Calculated properties

Calculations on a neutral Fe-site vacancy in β-LiFePO$_{4}$ (pure-element reservoirs, 28-atom supercell) with DFT-r2SCAN (remark: doubtful) yield an E$_{f}$ of 1.29 eV. With HISS+SOC, we obtain for the iridium cobalt germanide Ir$_{2}$CoGe$_{4}$ [#12] a calculated energy gap of 0.00 eV. Calculations on a thin film exposing the (010) face of intermetallic Au$_{4}$AgSn (≈13-Å-thick layer with the outermost Au substituted by In, indices in the ordered crystal's lattice basis) with DFT-HSE06 yield an electronic density of states near the Fermi level (within about 0.2 eV) of 0.263 states/eV per atom. Calculations on the cobalt telluride CoTe$_{2}$ [#12] with SevenNet-0 (machine-learned potential) yield a formation enthalpy of -0.24 eV/atom. Measurements on CoTe2 (Pnnm) find a formation enthalpy of -0.282 eV/atom (measured at 603-723 K, corrected to 298 K with estimated heat capacity change, emf cell).